h-BN (space group P63/mmc), +1.6% uniaxial strain along [11-20]
functional: LDA
energy relative to the unstrained cell: 5.886 meV/atom
uniaxial stress, positive in tension: 13.70 GPa

Cd2Mg2Se3Te (space group P3m1), (0001) biaxial strain, ε = +3.6%
functional: LDA
energy relative to the unstrained cell: 16.87 meV/atom
mean in-plane stress, positive in tension: 2.545 GPa